Ba2AsTaO6 [Fm-3m]; TPSS; formation energy from the elements -2.53 eV/atom
Ta2O5 [No. 12]; DFT (PBEsol); formation energy from the elements -2.90 eV/atom; vs experiment: Ta2O5 (β, orthorhombic): formation enthalpy -2047.3 kJ/mol, or -3.0313 eV/atom
C54 TiGe2 [Fddd]; DFT (PBE); formation energy from the elements -0.42 eV/atom
Fe6Sr4SeO16 [No. 42]; PBE+U; formation energy from the elements -2.11 eV/atom
CoSi [F-43m]; DFT (PBE); formation energy from the elements 0.37 eV/atom; vs experiment: CoSi (P213): formation enthalpy -100 kJ/mol (298 K)
NbZrPb2O6 [No. 123]; DFT (PBEsol); formation energy from the elements -2.30 eV/atom
HfTaN [Pm], Pm order with 50% unlike pairs; LAK (remark: doubtful: it includes the strain energy of another functional's geometry); formation energy from the elements -1.13 eV/atom
ordered Ge0.5Si0.5O2 [No. 173]; r2SCAN+D3(BJ) (remark: doubtful: it includes the strain energy of another functional's geometry); formation energy from the elements -2.29 eV/atom
Co4YSrC4 [No. 22]; DFT (PBEsol); formation energy from the elements -0.11 eV/atom
HfVN2 [P-6m2]; DFT (PBEsol); formation energy from the elements -1.41 eV/atom
ordered AlP0.75As0.25 [No. 160]; MACE-MPA-0 (machine-learned potential); formation energy from the elements -0.59 eV/atom
NiPdPtFe [No. 47]; PET-OMat-S (machine-learned potential); formation energy from the elements -0.15 eV/atom
VTaCs2S6 [No. 225]; RPBE; formation energy from the elements -0.66 eV/atom
Pd2CoSi6 [No. 71]; DFT (PBE); formation energy from the elements -0.29 eV/atom
SnZrO3 [Pm-3m], started as Pm-3m; RPBE; formation energy from the elements -2.18 eV/atom
BaMnSb2 [I4/mmm]; DFT (PBEsol); formation energy from the elements -0.52 eV/atom
ordered InTe0.5Se0.5 [No. 160]; optB88-vdW; formation energy from the elements -0.44 eV/atom
PbSiSb2 [R3m]; PBE+D3(BJ); formation energy from the elements 0.29 eV/atom
Mn3LaB4O12 [No. 155]; PBE+U; formation energy from the elements -2.66 eV/atom
CuNi2Co [No. 160]; DFT (PBEsol) (remark: doubtful: it includes the strain energy of another functional's geometry); formation energy from the elements 0.06 eV/atom
WSe3 [P4/ncc]; DFT (r2SCAN) (remark: doubtful: it includes the strain energy of another functional's geometry); formation energy from the elements -0.14 eV/atom
Hf2Zr2TiN5 [R-3m]; DFT (PBEsol); formation energy from the elements -1.95 eV/atom
HfSiO4 [Cmmm]; DFT (r2SCAN); formation energy from the elements -3.22 eV/atom; vs experiment: HfSiO4 (hafnon (zircon structure), I41/amd): formation enthalpy -2050.6 kJ/mol (298 K, drop solution calorimetry)
PtPdSe4O10 [No. 2]; rVV10; formation energy from the elements -0.71 eV/atom